Computed values

We ran RPBE ΔSCF on r2SCAN+rVV10 geometries on a surface Mo atom (bonded to 10 Mo, and to N of the adsorbate; 0.2 Å above the adsorbate-free surface's top heavy atom; one of 3 alike) beside intact adsorbed ZrCp(NMe2)3 on bare Mo(110) (coverage 0.89 per nm²) (remark: its lab check passed, but had no case like this) and found that its Mo 3d5/2 BE (vs. E_F, one-point calibration to experiment) is 227.83 eV and its ΔBE(Mo 3d5/2) vs. the substrate peak is -0.06 eV.